Computed values

DFT-PBEsol gives the point defect Nᵢ⁰ in tetragonal NbRu₅NiAl₅ (space group I-4m2, No. 119) (24-atom cell) a density of states within about 0.4 eV of the Fermi level of 0.274 states/eV per atom. DFT-PBEsol predicts that the point defect Li_Pd in tetragonal ordered TiPdNiIn₀.₅Al₀.₅ (space group P-4m2, No. 115) (1 in 8) has a density of states within about 0.4 eV of the Fermi level of 0.740 states/eV per atom. DFT-r2SCAN predicts that monoclinic Ca₄IrZn (space group C2/c, No. 15) has a density of states within about 0.4 eV of the Fermi level of 0.561 states/eV per atom. DFT-HSE06 predicts that Zn substituting for Al in Ru3CuAl4 (space group P4/mmm) (12.5% Zn) has a density of states within about 0.4 eV of the Fermi level of 0.316 states/eV per atom. EV93 gives tetragonal MnCu₄ZnAl₂ (space group P4/mmm, No. 123) a density of states within about 0.4 eV of the Fermi level of 0.364 states/eV per atom, a spin polarisation near the Fermi level of -18.24 % and a largest spin moment on one atom of 3.281 μB. rVV10 gives the point defect Mn_Ti in 1T-TiSe₂ (1 in 9) a density of states within about 0.4 eV of the Fermi level of 0.403 states/eV per atom, a spin polarisation near the Fermi level of -1.80 %, a net spin moment of the cell of 2.846 μB and a largest spin moment on one atom of 2.843 μB. DFT-PBEsol gives the point defect Si_Co⁰ in tetragonal FeCoHfSi₂ (space group I-4m2, No. 119) (25-atom cell) a density of states within about 0.4 eV of the Fermi level of 0.560 states/eV per atom. r2SCAN+SOC gives tetragonal CaPt₂GeSi (space group P4/nmm, No. 129) a density of states within about 0.4 eV of the Fermi level of 0.426 states/eV per atom. GAM gives a neutral W vacancy (site 1 of 5) in W5AlN6 (space group P3m1) (48-atom cell) a density of states within about 0.4 eV of the Fermi level of 0.502 states/eV per atom. vdW-DF predicts that Ga substituting for Si in Pd3Ni3GeSi2 (space group P31m) (1 in 6) has a density of states within about 0.4 eV of the Fermi level of 0.318 states/eV per atom. DFT-PBEsol predicts that cubic ZrIn₆ (space group Fm-3m, No. 225) has a density of states within about 0.4 eV of the Fermi level of 0.542 states/eV per atom. optPBE-vdW gives tetragonal TiCu₃S₄ (space group I-42m, No. 121) a density of states within about 0.4 eV of the Fermi level of 0.724 states/eV per atom. r2SCAN+rVV10 gives the point defect V_Ni⁰ in cubic Ni₄AuIn (space group F-43m, No. 216) (24-atom cell) a density of states within about 0.4 eV of the Fermi level of 0.847 states/eV per atom and a largest spin moment on one atom of 0.578 μB. SCAN+rVV10 gives the point defect Tl_Al in tetragonal Ca₂Ni₃AlSi₄ (space group P-4m2, No. 115) (1 in 4) a density of states within about 0.4 eV of the Fermi level of 0.384 states/eV per atom. SG4 predicts that the point defect Ag_Sn⁰ (site 2 of 2) in monoclinic AgSn₂Sb₃ (space group Cc, No. 9) (36-atom cell) has a density of states within about 0.4 eV of the Fermi level of 0.280 states/eV per atom. r2SCAN+SOC gives the point defect Zn_Si in tetragonal CaLa₂Si₂ (space group P4/mbm, No. 127) (1 in 12) a density of states within about 0.4 eV of the Fermi level of 0.534 states/eV per atom.